Calculated properties

Co(Ru) in CaRuGa2 (space group R-3m) (site fraction 1/8) was studied in HSEsol, where its D(E) averaged from about 0.4 eV below to about 0.4 eV above E_F equals 0.378 states/eV per atom. TiSiGe (space group Fdd2) was studied in WC (remark: doubtful: it includes the strain energy of another functional's geometry), where its heat of formation equals -0.5 eV/atom. Within DFT (PBEsol), Rb incorporated on the K sublattice (site 2 of 3) in monoclinic Cu2NaK3P2 (space group No. 6) (1 in 12) is found to have a computed largest E_g near the Fermi energy of 0.926 eV and a computed ε(lowest unoccupied) − ε(highest occupied) of 0.926 eV. the SrTlO2Br (010) surface (space group P21/m) (8.7 Å thick layer) was studied in LAK, where its ionization energy equals 5.9 eV. PbPdF4 (space group I4/mcm) was studied in DFT (r2SCAN), where its lattice constant a equals 5.897 Å and its c equals 10.78 Å. As measured, it has a = 5.873, c = 10.833 Å (KBrF4 type). Within optB88-vdW, HfSeTe (space group Cm) is found to have a D(E) averaged from about 0.4 eV below to about 0.4 eV above E_F of 0.175 states/eV per atom. MoWCl6Br2 (space group Imm2) was studied in r²SCAN+rVV10, where its enthalpy of mixing ΔH_mix from the Immm end members WCl3Br and MoCl3Br equals -4.638 meV per atom. Within optB86b-vdW, the (110) surface of HfPdAgAl (space group F-43m) (6.8 Å film) (remark: doubtful: it includes the strain energy of another functional's geometry) is found to have a surface energy of 1.7 J m-2. Within hybrid DFT (HSE06), the Mo4InGeC2 (11-20) surface (space group P-6m2) (6.2 Å thick layer) is found to have a computed bandgap energy of 0.0 eV. AlInGa6Te6Se2 (space group Cm) was studied in OFR2 (remark: doubtful: it includes the strain energy of another functional's geometry), where its heat of formation equals -0.4 eV/atom. Mo(Zr) in Sc3ZrSn2N2 (space group P3m1) (site fraction 1/4) was studied in BEEF-vdW, where its D(E) averaged from about 0.4 eV below to about 0.4 eV above E_F equals 0.413 states/eV per atom. Within DFT (r2SCAN), SnS2 (space group Fm-3m) is found to have a lattice constant a of 6.431 Å, a crystal density of 4.566 g/cm3, an average distance from each atom to its closest neighbor of 2.785 Å and an average bond length from Sn to its 8 closest atoms of 2.785 Å. Experiment gives SnS2 (P-3m1) a density of 4.47 g/cm³. Ni(Zn) in chalcopyrite ZnGeP2 (space group I-42d) (site fraction 1/8) was studied in r²SCAN+rVV10 (remark: doubtful: the moment doesn't fit the electron count, so bands are partly filled on this k-mesh), where its total spin moment m_s of the cell equals 1.333 μ_B and its maximum site-projected spin moment equals 0.680 μ_B. the BaAgBiSe3 (010) surface (space group P21/m) (6.4 Å thick layer) was studied in hybrid DFT (HSE06), where its computed bandgap energy equals 1.7 eV. Within DFT (r2SCAN), neutral Sb(As) (site 4 of 5) in Ga2Al6As5Sb3 (space group Cm) (periodic cell with 48 atoms) is found to have an average outward relaxation of the first-neighbor shell around the defect of 0.141 Å and a largest displacement of a host atom of 0.149 Å. Within DFT-LDA, a (001) film of YFe4Sn6 (about 9 Å thick (on the ordered crystal's own axes), with Pb for the outermost Sn) is found to have a D(E) averaged from about 0.2 eV below to about 0.2 eV above E_F of 0.868 states/eV per atom, a spin polarisation in the vicinity of the Fermi level of -34.06 % and a maximum site-projected spin moment of 1.754 μ_B. the half-Heusler TiIrAs (110) surface (6.2 Å thick layer) was studied in DFT (PBEsol), where its surface energy equals 2.0 J m-2. Within r²SCAN+D3(BJ)-ATM, a two-dimensional structure of In7GaSe5S3 (remark: doubtful) is found to have an electron affinity of 4.2 eV. Within hybrid DFT (HSE06), a (100) surface slab of CaPd4In2 (≈8-Å-thick layer with the outermost In substituted by Ga, indices in the ordered crystal's lattice basis) is found to have an electron work function of 4.3 eV. Neutral V(Al) in ordered Sc0.5Al0.5N (space group Pmc21) (vs. pure elements, 32 atoms/cell) was studied in hybrid DFT (HSE06) (remark: doubtful: it includes the strain energy of another functional's geometry), where its energy of formation equals 7.2 eV. Within EAM (force field), FePt4Ni7 (space group P-1) is found to have a frequency of the lowest Γ-point optical mode (negative values denote imaginary frequencies) of 72.84 cm^-1. Within MS-PBEl, the Hf5Zr2N2 (010) surface (space group C2/m) (8.8 Å thick layer) is found to have a D(E) averaged from about 0.2 eV below to about 0.2 eV above E_F of 0.815 states/eV per atom. Within PET-OMAD-S (machine-learned potential), the (100) surface of RbLiBr2 (space group Immm) (10.7 Å film) is found to have a surface energy of 0.2 J m-2. Within r²SCAN+SOC, neutral H(i) in Ir3Ni7 (space group C2/m) (periodic cell with 30 atoms) is found to have a D(E) averaged from about 0.4 eV below to about 0.4 eV above E_F of 1.473 states/eV per atom. P substituting for Se (site 1 of 3) in K2GeSe3 (space group P-1) (1 in 18) was studied in vdW-DF-C09, where its computed ε(lowest unoccupied) − ε(highest occupied) equals 0.200 eV. Within DFT (r2SCAN), a two-dimensional structure of ScBiTe3 (space group R3m) (1 monolayer) is found to have a computed bandgap energy of 1.6 eV. Within DFT (r2SCAN), neutral V(In) (site 2 of 3) in ordered In0.375Ga0.625N (space group Pm) (periodic cell with 32 atoms) is found to have a total spin moment m_s of the cell of 3 μ_B and a maximum site-projected spin moment of 0.662 μ_B. the BaScSi (100) surface (space group P4/nmm) (11.9 Å thick layer) was studied in DFT (r2SCAN), where its average distance from each atom to its closest neighbor equals 2.957 Å, its slab thickness between the outermost nuclei equals 10.41 Å and its minimum nearest-neighbour distance equals 2.687 Å. Ti4MoCo3 (space group P4/mmm) was studied in DFT (PBEsol), where its D(E) averaged from about 0.2 eV below to about 0.2 eV above E_F equals 0.937 states/eV per atom, its Hill shear modulus equals 53.06 GPa, its modulus of elasticity (Hill average) equals 145.6 GPa, its elastic stiffness coefficient c11 equals 257.6 GPa, its elastic stiffness coefficient c12 equals 199.0 GPa and its elastic stiffness coefficient c13 equals 118.6 GPa. Within hybrid DFT (HSE06), Cs7Fe4F15 (space group P21/c) is found to have a computed ε(lowest unoccupied) − ε(highest occupied) of 3.228 eV and a maximum site-projected spin moment of 3.567 μ_B. Pb(Ga) (next to 6 Ga and 6 V) in V3MnGa2C2 (space group P3m1) (Pb doping level: 25%) was studied in DFT (r2SCAN), where its D(E) averaged from about 0.4 eV below to about 0.4 eV above E_F equals 0.548 states/eV per atom, its spin polarisation in the vicinity of the Fermi level equals -9.13 %, its total spin moment m_s of the cell equals 4.812 μ_B and its maximum site-projected spin moment equals 2.586 μ_B. Within DFT (r2SCAN), the Y4SeS2 (11-20) surface (space group R-3m) (7.7 Å thick layer) is found to have an electron work function of 2.8 eV.